Compound	Space group	Functional	Result
CeThTiN4	Cmcm	r2SCAN + spin-orbit coupling	valence split off energy 0.082 eV; valence spin splitting 0.00 meV; valence spin splitting coefficient α 0.00 eV Å; conduction spin splitting 0.00 meV; conduction spin splitting coefficient α 0.00 eV Å
B2 CoGa	Pm-3m	r2SCAN	interband ε2 (0.5 eV) 17; interband ε2 (0.75 eV) 19; interband ε2 (1 eV) 22; interband ε2 (1.25 eV) 22; interband ε2 (1.5 eV) 19; interband ε2 (2 eV) 16
Cs3KTl2Br6	C2/m	r2SCAN + spin-orbit coupling	r2SCAN gap with the coupling 3.70 eV
Rb2Cd2BiAs	P4mm	r2SCAN+rVV10	distance to the next valence band 0.00 eV